{"formula": "gas-phase reaction Al(CH3)2Cl → Al(CH3)Cl + CH3", "xc": "CCSD(T)//PBE0-D3(BJ)", "remark": "not checked against measurements", "enthalpy of reaction at 298 K [kJ mol⁻¹]": 345.3}
{"formula": "dissociative electron ionisation of an isolated AlH molecule into Al⁺, neutral H and 2 outgoing electrons", "xc": "B2GP-PLYP-D3(BJ)//ωB97X-D3(BJ)", "remark": "not checked against measurements", "0 K thermochemical limit for the reaction [eV]": 8.84}
{"formula": "(0001) surface of β-Si3N4 with NH2 and NH coverages of 6.0 and 6.0 nm⁻²", "case": "Cl atom (in Cl3Si; bonded to Si; one of 3 alike) of the adsorbed product of the step N-H* + SiCl4 → N-SiCl3* + HCl, coverage = 0.67/nm2", "xc": "PBEsol ΔSCF on r²SCAN+rVV10 geometries", "remark": "its lab check passed, but had no case like this; the product may have lower forms", "Cl 2p3/2 core-level binding energy (CLBE, from the surface's pre-adsorption vacuum level, aligned to one measured peak) [eV]": 204.52}
{"formula": "borophosphosilicate glass (Si28B6P4O75, B:P:Si = 3:2:14)", "case": "reaction P-O + H2O → P-OH + H-O of one molecule with one P-O bond, attack on P in one PO4 unit, breaking a representative 1.57 Å bond to the O that bridges 1 P and 1 Si at 127°", "xc": "transition-state theory on r²SCAN+rVV10", "remark": "not checked against measurements; the glass is a bond-switching model; other bonds change too; the highest of 3 saddles; the H passes by way of another atom; includes the molecule's move from another atom, where it may react more easily; rough, as the saddle's unstable mode wasn't resolved; a higher saddle may lie on the way; no tunnelling or back reaction", "base-10 logarithm of the ZPE-inclusive rate prefactor in s⁻¹ at 25 °C": 13.6, "common logarithm of the rate constant in s⁻¹ at T = 400 °C, given a molecule neighboring the bond": 1.2, "base-10 logarithm of the ZPE-inclusive rate prefactor in s⁻¹ at 400 °C": 13.5, "common logarithm of the rate constant in s⁻¹ at T = 900 °C, given a molecule neighboring the bond": 6.5, "base-10 logarithm of the ZPE-inclusive rate prefactor in s⁻¹ at 900 °C": 13.5}
{"formula": "bare Ru(0001)", "case": "reaction AlEt3 → AlEt2* + Et* (AlEt3 = triethylaluminium) at a full inhibitor layer of aniline (bound by aniline → C6H6N* + ½ H2; 1.9 per nm²), less one molecule per cell,, 1.57 nm² cell", "xc": "r²SCAN+rVV10", "remark": "not checked against measurements", "reaction energy from the separated reactants to the adsorbed products [eV]": -2.89}
{"formula": "dissociation of RuBr3 into RuBr2 and Br in the gas phase", "xc": "B2GP-PLYP-D3(BJ)//ωB97X-D3(BJ)", "remark": "not checked against measurements", "bond dissociation energy D_0 [eV]": 2.10}
{"formula": "MgO", "sg": "Fm-3m", "case": "Sb on Mg's site, charge +1, no free-carrier scattering, 1e20 defects/cm³", "xc": "r²SCAN + T-matrix and Boltzmann transport", "remark": "this method missed its lab check on dopants that give free carriers", "LTC at 300 K with the defect modelled solely by its mass difference ΔM [W/m-K]": 43.5}
{"formula": "aqueous In–P oxidation reaction between H2O2 and the In(OH)2(H2O)–PH2 molecular cluster model of InP", "case": "multistep oxidation in 1 M etchant with 3 extra explicit solvent waters", "xc": "ωB97M-V/SMD//B3LYP-D4", "remark": "this method missed its lab check; in ωB97M-V/SMD it lies below a neighboring minimum, so is no barrier from that side; includes the metal's uptake of water; the metal may hold too few waters", "G(TS2, 2 H transfers) − G(separated reactants) at 25 °C [kJ mol⁻¹]": -290.1}
{"formula": "Ge substitutional at the S site of freestanding single-layer 1T-HfS2", "xc": "r²SCAN+rVV10 with spin–orbit coupling", "remark": "such values missed their lab check", "charge-state transition level (0/-1) referenced to the VBM [eV]": 1.40, "charge-state transition level (0/-1) under the CBM [eV]": 0.16, "vacuum-referenced (0/-1) charge transition level [eV]": -5.24, "charge-state transition level (-1/-2) referenced to the VBM [eV]": 1.75, "charge-state transition level (-1/-2) under the CBM [eV]": -0.19, "vacuum-referenced (-1/-2) charge transition level [eV]": -4.89}
{"formula": "a free-standing (001) film of 6 cation layers cut from anatase (I41/amd) TiO2", "case": "2×2 cell, with 3 × (O replaced by NH) on each face per 57 Å² cell", "xc": "one-shot HSE06 on r²SCAN+rVV10 orbitals and geometries", "remark": "not checked against measurements; sensitive to the arrangement of H", "ΔIP vs. bare film (bulk VBM reference, mean of both surfaces) [eV]": -0.42}
{"formula": "amorphous indium-zinc oxide (1:3 In:Zn)", "case": "In atom (bonded to 6 O; 2.59 Å from the defect) at an O vacancy (charge +2; the missing O was bonded to 3 In and 1 Zn; nearest metals In at 2.0 Å, In at 2.2 Å, In at 2.6 Å, Zn at 2.8 Å and Zn at 2.9 Å)", "xc": "r²SCAN", "remark": "not checked against measurements; a learned potential made the glass; includes a lasting rearrangement of the glass; without the cell's charged background, about 0.2 eV higher per unit of positive charge; with the core hole its sign may differ", "initial-state ΔBE(In 1s) vs. the In mean in the defect-free film [eV]": -0.08, "ΔE_B(In 1s, initial state) with respect to the same site in the defect-free cell [eV]": -0.15}
{"formula": "diffusion of the O self-interstitial in bulk corundum Al2O3", "case": "q = -2 e", "xc": "HSE06", "remark": "not checked against measurements; no finite-size charge correction", "energy barrier for migration [eV]": 0.51}
{"formula": "gas-phase dissociation CoCp(CO)(N2)⁺ → CoCp(CO)⁺ + N2", "xc": "ωB97M-V//ωB97X-D3(BJ)", "remark": "not checked against measurements; the double hybrid and the other functionals disagree; a ground state's spin is unsure", "0 K dissociation energy [eV]": 0.77}
{"formula": "AlH(CH3)2* dissociation to AlH(CH3)* and CH3* on Al–Sc-terminated Al3Sc(111) with an adlayer of 16.4 Al atoms nm⁻²", "case": "slab area 1.16 × 10⁻¹⁴ cm² per cell", "xc": "rev-vdW-DF2", "remark": "this method missed its lab check on clean surfaces' barriers; the surface itself rearranges; an adsorbed state may be short-lived; counts from the reactant's rearranged layer", "reverse barrier referenced to the products adsorbed separately [eV]": 0.69}
{"formula": "the gas-phase reaction AlMeCl2(py) → AlMeCl2 + pyridine", "case": "py: pyridine", "xc": "a collision-limit estimate on PBE0-D3(BJ)", "remark": "not checked against measurements", "log10 k_∞ (s⁻¹), upper bound, 200 °C": 2.2, "log10 k_∞ (s⁻¹), upper bound, 300 °C": 5.1, "log10 k_∞ (s⁻¹), upper bound, 400 °C": 7.0}
{"formula": "the gas-phase reaction SbH2(NMe2) → SbH + HNMe2", "xc": "PBE0-D3(BJ)", "remark": "not checked against measurements; the products need a change of spin", "ΔH^‡(298 K), single step [kJ mol⁻¹]": 156.3, "Δ‡S (one step, 298 K, 1 bar) [J/(mol K)]": -4}
{"formula": "aqueous equilibrium [MoO2F2(OH)]⁻ + HF ⇌ [MoO2F3(H2O)]⁻", "xc": "LC-ωPBE-D3(BJ)/SMD//B3LYP-D4 with no outer waters", "remark": "not checked against measurements, and ωB97M-V/SMD's mean absolute error on binding constants is 8.1 log units", "log K_eq at 25 °C": 5.7}
{"formula": "Hf0.5Zr0.5O2 (polar orthorhombic Pca2₁) doped with Mn on 3.12% of the cation sublattice and charge-balanced by vacancies on 1.56% of O sites", "case": "cell and ions relaxed to zero stress, single Zr16Hf15MnO63 SQS cell", "xc": "r²SCAN+rVV10", "remark": "not checked against measurements", "average high-frequency dielectric constant ε_∞": 4.89}
{"formula": "an O vacancy near the interface of Al2O3 on GaN(0001)", "case": "3.8 Å into the amorphous Al2O3 from interface 2, the N face, (000-1), of GaN against Al2O3, at a site bonded to 4 Al", "xc": "HISS", "remark": "one site in one model; one charge is only metastable; the glass itself may hold the carrier; not converged with the cell's size; a lower structure may be missing; the same calculation in HSE06 missed its lab check", "E(+2/+1) − E_V, with E_V of GaN [eV]": 4.07}
{"formula": "free-standing HfO2 slab (parent phase: polar orthorhombic Pca21, orientation: (010), cation layers: 6)", "case": "polar along c, each face carrying 1 NH3 per 26 Å² surface cell", "xc": "HSE06 on r²SCAN+rVV10 geometries", "remark": "this method missed its lab check; sensitive to the arrangement of H; the k-mesh can miss a band edge", "IP (bulk VBM, average of both sides) [eV]": 6.51}
{"formula": "Al", "sg": "Fm-3m", "case": "cleavage through a sheet of Ga on Al sites in the (111) plane, 3.63 Ga per nm² or 1 per 4 primitive cells of the plane, neutral cell, cut between atomic planes 2.30 Å apart, with Ga on the relaxed surface after cleaving", "xc": "r²SCAN", "net Bader charge of gallium [e]": -0.65, "nearest Ga–Al separation [Å]": 2.821, "Ga height above the topmost host atom [Å]": 0.06}
{"formula": "a-InGaZnO4 (cooling rate 270 K/ps)", "case": "O atom (bonded to 2 In, 1 Ga and 1 Zn; 3.54 Å from the defect) at an O vacancy (charge 0; the missing O was bonded to 2 In and 1 Ga; nearest metals In at 1.7 Å, In at 1.8 Å, Ga at 2.4 Å, Ga at 3.5 Å and In at 3.7 Å)", "xc": "HSE06 on r²SCAN geometries", "remark": "such values missed their lab check; a learned potential made the glass; includes a lasting rearrangement of the glass", "¹⁷O quadrupole coupling C_Q (eQV_zz/h) [MHz]": 2.69}
{"formula": "zinc-blende gallium phosphide", "sg": "F-43m", "case": "gallium-site carbon (C_Ga), q = +1, defect density 1×10²⁰ cm⁻³, without phonon-carrier scattering", "xc": "r²SCAN + T-matrix and Boltzmann transport", "remark": "this method missed its lab check on dopants that give free carriers; the defect's scattering is probably a little low", "average phonon-defect scattering rate at 0.5 THz [ns⁻¹]": 0.0091, "average phonon-defect scattering rate at 1 THz [ns⁻¹]": 0.16, "average phonon-defect scattering rate at 1.5 THz [ns⁻¹]": 1.0, "average phonon-defect scattering rate at 2 THz [ns⁻¹]": 4.6, "average phonon-defect scattering rate at 3 THz [ns⁻¹]": 35}
{"formula": "cubic indium(III) oxide", "case": "oxygen vacancy defect (Vac_O), charge +1, spin 1/2, about C1 symmetry, nucleus: In with 6 O at 2.17 to 2.28 Å, 3.36 Å from the atom with the most spin", "xc": "PBEsol on HSE06 geometries", "remark": "probably depends on the cell's size", "C_Q(¹¹⁵In) [MHz]": 169, "spin density integrated over the atom's Voronoi cell [electrons]": 0.007}
{"formula": "graphite(0001) slab", "case": "one impact of a neutral 14 eV Ar atom, incidence angle 60° from the surface normal, impact parameters 1.62 and 0.99 Å to two top-layer C atoms, slab at 0 K, at peak force on the projectile", "xc": "PBEsol on r²SCAN geometries", "remark": "not checked against measurements; one trajectory, not a mean", "system potential energy measured from that of the unperturbed target and the free projectile [eV]": 2.26}
{"formula": "aqueous equilibrium [Cu(C2H5O7P2)(H2O)4]⁻ ⇌ [Cu(C2H5O7P2)(OH)(H2O)2]²⁻ + H2O + H⁺", "case": "ligand, in any protonation state: 1-hydroxyethane-1,1-diphosphonate", "xc": "r²SCAN-D4/SMD//B3LYP-D4 with no outer waters and a literature proton hydration energy", "remark": "the same calculation in ωB97M-V/SMD missed its lab check; the method's mean absolute error on like measurements is 4.0 log units", "pKa (25 °C)": 5.7}
{"formula": "the gas-phase ligand exchange SnCl4 + BH3 → SnHCl3 + BH2Cl", "xc": "transition-state theory with Eckart tunneling on CCSD(T)//ωB97X-D3(BJ)", "remark": "not checked against measurements; overstated, as the saddle lies below the reactants; its basis overbinds saddles with such heavy atoms, so the barrier is probably too low", "log10 of the high-pressure-limit rate constant (cm³ molecule⁻¹ s⁻¹) at 100 °C": -14.3, "log10 of the high-pressure-limit rate constant (cm³ molecule⁻¹ s⁻¹) at 200 °C": -14.0, "log10 of the high-pressure-limit rate constant (cm³ molecule⁻¹ s⁻¹) at 300 °C": -13.7, "log10 of the high-pressure-limit rate constant (cm³ molecule⁻¹ s⁻¹) at 400 °C": -13.5}
{"formula": "CH3C(CH3)N on Co(0001)", "xc": "rev-vdW-DF2", "net Bader charge of the adsorbate [e]": -0.56, "ΔΦ_ads at an area of 0.85 nm² per adsorbate [eV]": -0.92, "highest unscaled harmonic adsorbate frequency ω_max [cm-1]": 3008}
{"formula": "bulk ZnF2", "sg": "P42/mnm", "case": "etch reaction ZnF2(s) + Hhfac(g) → ZnF(hfac)(g) + HF(g)", "xc": "ωB97M-V//r²SCAN+rVV10", "remark": "only r2SCAN+rVV10 has a lab check's verdict", "ΔE_overall per atom removed [eV]": 2.19}
{"formula": "clean (0001) surface of hexagonal La2O3", "case": "surface O atom (bonded to 5 La; 2.0 Å below the adsorbate-free surface's top heavy atom) beside the adsorbed product of the step HfCl4 → HfCl3* + Cl*, coverage = 0.83/nm2", "xc": "r²SCAN on r²SCAN+rVV10 geometries", "remark": "the product may have lower forms; a little less sure, as it converged slowly", "atoms-in-molecules (AIM) charge on O with the core vacancy present and its charge counted [e]": -0.85}
{"formula": "gaseous SnCl3(NEt2)", "case": "name: trichloro(diethylamido)tin", "xc": "ωB97M-V without VV10//ωB97X-D3(BJ)", "dipole moment [D]": 3.36}
{"formula": "methylated amorphous SiO2 with 2.8 × 10¹⁴ Si-CH3/cm² and 1.4 × 10¹⁴ OH/cm² (SiOCH model)", "case": "reaction O-H* + AlEt3 → O-AlEt2* + C2H6 (AlEt3 = triethylaluminium), 1.45 nm² of surface per supercell", "xc": "ωB97M-V//r²SCAN+rVV10", "remark": "r2SCAN+rVV10 missed its lab check on barriers; one patch of a glass that a learned potential made; the slab may have a lower form", "activation energy E_a referenced to the adsorbed state [eV]": 0.44, "apparent activation energy relative to the separated reactants [eV]": -0.69}